Formula  Symmetry  Functional  Mean atomic volume [Å3/atom]
Ca2NI  P6_3/mmc, no. 194  r²SCAN+rVV10  22.4
ZrB  R-3m, no. 166  DFT (r2SCAN)  13.9
Ta2YN4  Cmcm, no. 63  DFT (r2SCAN)  11.7
Al2InN3  Cmc2_1, no. 36  DFT (r2SCAN)  11.9